First-principles data

- IrNi$_5$ (space group C2/m): r2SCAN volume per atom 11.3 A^3/atom
- CuFe$_2$Ge$_2$ (space group Pmma), (012) surface: r2SCAN E$_{surf}$ 1.58 J/m2